| crystal | method | remark | 0 K thermochemical threshold energy [eV] |
|---|---|---|---|
| gas-phase dissociative electron attachment e⁻ + B(NMe2) → B + NMe2⁻ | CCSD(T)//ωB97X-D3(BJ) | not checked against measurements | 4.62 |